EuIrIn4 (space group Pmma) | r2SCAN | per-atom electron population of the occupied In(5s) states: 1.0 | band center ε_5s − E_F of occupied In states: -5.81 eV | per-atom electron population of the occupied In(5p) states: 2.0 | band center ε_5p − E_F of occupied In states: -3.22 eV
intermetallic LuNiPb (space group #189) | r2SCAN | average Lu Bader charge: 1.56 e | average Ni Bader charge: -0.92 e | average Pb Bader charge: -0.63 e
Ir3Zn2Si (iridium zinc silicide) (space group #65) | r2SCAN | N(E_F) including spin-orbit coupling: 0.18 per eV per atom | E_coh (SOC): 4.89 eV atom⁻¹
ordered Rb0.5K1.5AgBi (space group #6) | r2SCAN+rVV10 shifted to the HSE06 gap | calculated onset energy in excess of the band gap E_g: 0.47 eV | energy at which direct absorption first reaches 10 per micrometre: 2.11 eV | direct absorption coefficient at 589 nm: 9.5 per μm | maximum theoretical PV efficiency for a 0.5-micrometer-thick absorber (direct absorption only): 18.8 %
SrMg2Al2N4 (strontium magnesium aluminum nitride) (space group #8) | r2SCAN | elastic modulus c11: 231 GPa | elastic modulus c12: 75.8 GPa | elastic modulus c13: 96.1 GPa | elastic modulus c22: 280 GPa | elastic modulus c23: 77.9 GPa | elastic modulus c33: 233 GPa
La5RuSi2 (lanthanum ruthenium silicide) (space group #55) | r2SCAN | average Bader volume per La atom: 25.5 Å^3 | average Bader volume per Ru atom: 31.5 Å^3 | average Bader volume per Si atom: 34.8 Å^3
AgCrF6 (space group P-1) | r2SCAN+U | elastic modulus c45: -1.4 GPa | elastic modulus c46: 7.2 GPa | elastic modulus c56: 15.0 GPa
La4SnSbS2 (space group P2/m) | r2SCAN+rVV10 | unscreened intraband plasma energy: 2.96 eV | lowest plasmon energy: 11.35 eV | solar absorptivity of the opaque material: 64 % | luminous transmittance T_lum for a 10 nm thin film: 45 % | spectral extent of optical hyperbolicity: 0.00 eV | interband ε_2 averaged over 800–2500 nm: 8.8
Na2MnFe2P3O12 (space group #15) | r2SCAN+U | formation energy per atom: -2.4 eV atom⁻¹
Na3Tl(NO3)4 (space group R32) | r2SCAN shifted to the HSE06 gap | refractive index extrapolated to infinite wavelength: 1.64 | high-frequency relative permittivity: 2.70 | refractive index at 589 nm: 1.67 | long-wavelength Δn: 0.293 | Δn(589 nm): 0.321 | ν_d: 28
CrMoO4 (chromium molybdenum oxide) (space group #15) | r2SCAN+U shifted to the HSE06 gap | calculated onset energy in excess of the band gap E_g: 0.24 eV | energy at which direct absorption first reaches 10 per micrometre: 2.42 eV | direct absorption coefficient at 589 nm: 0.00 per μm | maximum theoretical PV efficiency for a 0.5-micrometer-thick absorber (direct absorption only): 16.0 %
C12H8MnN8 (space group #4) | r2SCAN+rVV10 | CBM effective mass: 27.00 m_e
C14H13BN6ORuS (space group #2) | r2SCAN+rVV10 | per-atom electron population of the occupied Ru(4d) states: 6.9 | normalized first moment of the occupied Ru 4d projected density of states about the VBM: -2.43 eV | per-atom electron population of the occupied B(2p) states: 1.8 | normalized first moment of the occupied B 2p projected density of states about the VBM: -5.88 eV | per-atom electron population of the occupied C(2p) states: 2.8 | normalized first moment of the occupied C 2p projected density of states about the VBM: -5.38 eV
Al5Sb3Te3 (space group #25) | r2SCAN+rVV10 | ratio of bulk modulus to shear modulus: 1.79 | longitudinal acoustic velocity: 4.07 km/s | shear sound velocity: 2.31 km/s | v_m: 2.57 km/s | Θ_D: 244 K | minimum phonon thermal conductivity: 0.49 W m⁻¹ K⁻¹
RaLaAgTe3 (space group Cmcm) | r2SCAN+rVV10 | shortest Ag–Te bond length: 2.82 angstrom | shortest La–Te bond length: 3.18 angstrom | shortest Ra–Te bond length: 3.55 angstrom
intermetallic La2AgGa10 (space group #139) | r2SCAN | free-carrier plasma frequency: 4.50 eV | root mean square (RMS) electron velocity on the Fermi surface: 7.65 ×10⁵ m/s | bulk resistivity × electron mean free path: 20.4 ×10⁻¹⁶ Ω m² | smallest principal plasma frequency: 1.94 eV | Drude plasma energy (maximum over directions): 5.33 eV | ρλ product along the best axis: 14.7 ×10⁻¹⁶ Ω m²
MnTi2S6 (manganese titanium sulfide) (space group #12) | HSE06 | calculated band gap E_g: 0.6 eV
Ti2Co3Ni (space group R-3m) | r2SCAN | nearest-neighbour Co–Co distance: 2.33 angstrom | shortest Co–Ni bond length: 2.40 angstrom | shortest Ti–Co bond length: 2.74 angstrom
intermetallic Ta2V3Cu (space group #194) | r2SCAN | V/N: 15 Å^3/atom
intermetallic TiMo4Cr (space group #12) | r2SCAN | elastic modulus c46: -16.8 GPa
C9H8MnO8 (space group #2) | r2SCAN+rVV10 shifted to the HSE06 gap | refractive index extrapolated to infinite wavelength: 1.76 | high-frequency relative permittivity: 3.10 | refractive index at 589 nm: 1.81 | long-wavelength Δn: 0.299 | Δn(589 nm): 0.346 | ν_d: 22
Ir9In5B4 (iridium indium boride) (space group #189) | r2SCAN | reflectance at 450 nm: 47 % | reflectance at 550 nm: 51 % | reflectance at 633 nm: 55 % | reflectance at 650 nm: 55 %
ScAu4Si2 (scandium gold silicide) (space group #65) | r2SCAN | elastic modulus c44: 33.2 GPa | elastic modulus c55: 9.3 GPa | elastic modulus c66: 31.1 GPa
intermetallic ScPd6Al (space group #123) | r2SCAN | Re(ε) at 633 nm: 7.8 | imaginary dielectric function ε_2(633 nm): 29
intermetallic Mg14InSn (space group #123) | r2SCAN | imaginary part of the dielectric constant due to interband transitions at 3 eV: 4.5 | imaginary part of the dielectric constant due to interband transitions at 5 eV: 0.90
C20H16Br2CuN8S2 (space group #2) | r2SCAN+rVV10 | magnitude of C_Q(S): 31.6 MHz | highest pure quadrupole resonance frequency of sulfur: 17.7 MHz | principal EFG component V_zz at the Br site: 29.4 ×10²¹ V/m² | EFG asymmetry (Br): 0.43 | magnitude of C_Q(Br): 219 MHz | highest pure quadrupole resonance frequency of bromine: 113 MHz
intermetallic VFeRhPd (space group #99) | r2SCAN | calculated band gap E_g: 0.0 eV
K4NiAs2 (potassium nickel arsenide) (space group #166) | HSE06 | calculated minimum vertical gap between the valence and conduction bands: 1.75 eV
EuNb2V2O11 (europium niobium vanadium oxide) (space group #166) | r2SCAN | per-atom electron population of the occupied V(3d) states: 2.9 | band center ε_3d − E_F of occupied V states: -5.90 eV | per-atom electron population of the occupied O(2p) states: 4.8 | band center ε_2p − E_F of occupied O states: -5.06 eV
BaCoBr4 (barium cobalt bromide) (space group #141) | r2SCAN+U+rVV10 | electron effective mass in the ab plane: 11 m_e | electron m* (∥ c): 36 m_e
RbNaReBr6 (rubidium sodium rhenium bromide) (space group #163) | r2SCAN+rVV10 shifted to the HSE06 gap | ordinary index n_o at 589 nm (E ⊥ c): 1.92 | refractive index for 589 nm light polarised parallel to the c-axis: 1.91
Sc6CuAs2 (scandium copper arsenide) (space group #189) | r2SCAN | saturation magnetization: 0.36 T | DOS spin polarization at E_F: 60 %